First-principles data

1. Ru2Cl3Br3 in Pm, +0.5% biaxial strain in the (001) plane: r²SCAN+D3(BJ)-ATM (remark: doubtful) average DOS within approximately ±0.4 eV of the Fermi level 0.563 states/eV per atom
2. cubic CoFe in Fd3̄m: RPBE (remark: doubtful) average DOS within approximately ±0.4 eV of the Fermi level 1.150 states/eV per atom
3. hexagonal Fe₃TlTe₃ in P6₃/m, uniaxial ε_[0001] = +2%, ε⊥ = 0: DFT (PBEsol) average DOS within approximately ±0.4 eV of the Fermi level 0.651 states/eV per atom, spin polarization near the Fermi level 35.61 %, maximum local spin moment 2.082 Bohr magnetons, E_strain 2.419 meV atom⁻¹, uniaxial stress (tension positive) 1.891 GPa
4. orthorhombic VWO₅ in Pmc2₁: DFT (PBEsol) average DOS within approximately ±0.4 eV of the Fermi level 0.329 states/eV per atom
5. CoPt2Ni3Si6 in P4mm: DFT (PBEsol) average DOS within approximately ±0.4 eV of the Fermi level 0.297 states/eV per atom
6. tetragonal Na₂Mn₂PAs in P4mm, ISPIN = 1: revPBE average DOS within approximately ±0.4 eV of the Fermi level 0.913 states/eV per atom
7. tetragonal MnFeNi₆ in P4/mmm, at 10 GPa: WC average DOS within approximately ±0.4 eV of the Fermi level 0.899 states/eV per atom, spin polarization near the Fermi level -13.13 %, maximum local spin moment 2.968 Bohr magnetons
8. hexagonal W₃TiS₄Se₄ in P6̄m2: PBE+D3(BJ) average DOS within approximately ±0.4 eV of the Fermi level 0.239 states/eV per atom
9. Pb2Ge5Si5 in P3m1, +0.8% biaxial strain in the (0001) plane: DFT (PBE) average DOS within approximately ±0.4 eV of the Fermi level 0.101 states/eV per atom
10. hexagonal Mo₃ReS₈ in P6̄m2, under biaxial strain of +1.6% in the (0001) plane: optB88-vdW average DOS within approximately ±0.4 eV of the Fermi level 0.276 states/eV per atom
11. hexagonal TaTiN₂ in P6̄m2: BLYP average DOS within approximately ±0.4 eV of the Fermi level 0.588 states/eV per atom, maximum local spin moment 0.000 Bohr magnetons
12. trigonal Sn₃Si₃C₄Ge₂ in P3m1, uniaxial strain ε = -1% along [11̄00]: rev-vdW-DF2 average DOS within approximately ±0.4 eV of the Fermi level 0.151 states/eV per atom, E_strain 0.688 meV atom⁻¹, uniaxial stress (tension positive) -1.444 GPa
13. monoclinic RuCo₃NiSi₁₀ in Cm, at 12 GPa: DFT-LDA average DOS within approximately ±0.4 eV of the Fermi level 0.321 states/eV per atom
14. orthorhombic MnFe₂Pd₄Co₅ in Pmm2: vdW-DF-C09 average DOS within approximately ±0.4 eV of the Fermi level 1.046 states/eV per atom, spin polarization near the Fermi level -30.11 %, maximum local spin moment 2.990 Bohr magnetons
15. NbW3Se8 in Imm2, -4.5% uniaxial strain along [001]: optB88-vdW (remark: doubtful) average DOS within approximately ±0.4 eV of the Fermi level 0.289 states/eV per atom
16. monoclinic ZrW₂N₃ in C2/m: WC average DOS within approximately ±0.4 eV of the Fermi level 0.517 states/eV per atom
17. trigonal Au₃InPd₄ in P3̄m1: DFT (PBEsol) average DOS within approximately ±0.4 eV of the Fermi level 0.581 states/eV per atom
18. monoclinic Nb₂MoVO₈ in Pm, uniaxial strain ε = +1% along [100]: BLYP average DOS within approximately ±0.4 eV of the Fermi level 0.518 states/eV per atom, spin polarization near the Fermi level 18.89 %, maximum local spin moment 1.133 Bohr magnetons
19. PtSSe in P-3m1, P-3m1 order with 25% unlike pairs: r2SCAN meta-GGA average DOS within approximately ±0.4 eV of the Fermi level 0.151 states/eV per atom
20. trigonal TaW₃S₇Se in P3m1: revTPSS average DOS within approximately ±0.4 eV of the Fermi level 0.194 states/eV per atom
21. monoclinic CaCo₂O₄ in C2/c: DFT (PBE) (remark: not the ground state) average DOS within approximately ±0.4 eV of the Fermi level 0.694 states/eV per atom, maximum local spin moment 1.644 Bohr magnetons
22. tetragonal FeCo₂PtAl₈ in P4/mmm, at 4 GPa: RPBE average DOS within approximately ±0.4 eV of the Fermi level 0.579 states/eV per atom
23. monoclinic Nb₃WO₈ in C2/m, under biaxial strain of -1.5% in the (001) plane: WC average DOS within approximately ±0.4 eV of the Fermi level 0.428 states/eV per atom
24. SnZnO2 in P4mm, at 1 GPa: DFT (PBEsol) average DOS within approximately ±0.4 eV of the Fermi level 0.132 states/eV per atom
25. hexagonal Ta₄Nb₂C₃N₃ in P6̄2m: DFT (PBE) average DOS within approximately ±0.4 eV of the Fermi level 0.491 states/eV per atom
26. Sr3Ti2RuO9 in P4/mmm: DFT (PBEsol) average DOS within approximately ±0.4 eV of the Fermi level 0.218 states/eV per atom, spin polarization near the Fermi level 6.25 %, maximum local spin moment 0.294 Bohr magnetons
27. AuCu5Sn6 in P-3m1, +1.5% uniaxial strain along [0001]: r²SCAN+rVV10 average DOS within approximately ±0.4 eV of the Fermi level 0.309 states/eV per atom
28. orthorhombic PbGe₂WO₈ in Cmm2, with the lattice vectors of SnGe₂WO₈: DFT (PBEsol) average DOS within approximately ±0.4 eV of the Fermi level 0.232 states/eV per atom
29. tetragonal VWMo₂Si₈ in I4̄m2: DFT (PBE) (remark: doubtful: the average over energy may be far from the value at the Fermi level itself, and can even change the other way) average DOS within approximately ±0.4 eV of the Fermi level 0.263 states/eV per atom
30. monoclinic Ni₂Cu₃Al in Pm, under biaxial strain of +1.2% in the (001) plane: DFT (PBE) average DOS within approximately ±0.4 eV of the Fermi level 0.763 states/eV per atom, spin polarization near the Fermi level -26.50 %, maximum local spin moment 0.387 Bohr magnetons, E_strain 2.885 meV atom⁻¹, average of the two in-plane principal stresses (tension taken as positive) 3.206 GPa
31. rhombohedral Mo₆SbSe₈ in R3̄: r2SCAN meta-GGA average DOS within approximately ±0.4 eV of the Fermi level 0.358 states/eV per atom
32. orthorhombic AuAg₉In₂ in Cmmm: revTPSS average DOS within approximately ±0.4 eV of the Fermi level 0.292 states/eV per atom